DFT results

* ZnMnAsO6 [P-31c], at 600 K: r2SCAN+U cubic forces at classical thermal displacements percent of harmonic 23, four phonon percent of heat carrying phonons scattering 13, tunnelling percent of conductivity 19
* ordered BaTe0.2Se0.8 [Immm], 300 K: r2SCAN+rVV10 cubic forces at classical thermal displacements percent of harmonic 19, four phonon percent of heat carrying phonons scattering 14, tunnelling percent of conductivity 5